DFT results

PBEsol on HSE06 geometries gives a Pt substitutional on In in zinc-blende InP in F-43m, cubic (charge +1, spin 1, about Cs symmetry, nucleus: In with 4 P at 2.55 to 2.61 Å, 4.17 Å from the atom with the most spin) (remark: the ground state is unsure; the isotropic part lacks core polarization) an indium-115 isotropic HFC constant of 71.9 MHz and an axial hyperfine parameter b for indium-115 (with A∥ = a + 2b) of 5.99 MHz. HSE06 predicts that Mg on In's site next to interstitial F in bixbyite In2O3 in Ia-3 (charge -1, spin 1/2, on the In site with 6 O at a mean 2.18 Å, about C1 symmetry, nucleus: In with 6 O at 2.15 to 2.28 Å and 1 F at 2.16 Å, 2.18 Å from the atom with the most spin) (remark: a lower, rearranged state exists; the isotropic part lacks core polarization) has an indium-115 isotropic HFC constant of -80.4 MHz and an axial hyperfine parameter b for indium-115 (with A∥ = a + 2b) of -1.70 MHz.